DFT results

1. W2MoTe2S2Se2, two-dimensional (2D) nanosheet: Stillinger-Weber (force field) enthalpy of mixing from the two-dimensional end members W2MoS4Se2 and W2MoTe4Se2 of the same structure type 34.65 meV/atom